- MgTaO3 (#221): PBEsol mean density of states in a window of roughly ±0.2 eV centred on EF 0.283 states/eV per atom, G_Hill 45.73 GPa, aggregate Young's modulus Y (VRH) 127.8 GPa, elastic modulus C11 419.5 GPa, elastic modulus C12 102.4 GPa, elastic modulus C44 12.85 GPa
- alpha-disodium molybdate, biaxial ε∥ = +2%, (001) plane: PBEsol static dielectric constant 7.2; vs experimental value: unstrained Na2MoO4 (Fd-3m): static permittivity = 4.1 (ceramic, microwave, 13.394 GHz)
- Ba2SnTiO6 (#38), +1% [001] uniaxial strain: PBEsol (remark: doubtful) mh* (harmonic average over directions) 1.125 mₑ
- NaTlZn2F6 (Pmm2), at 7.5 GPa: GW (G0W0 from PBEsol) computed lowest direct bandgap 6.955 eV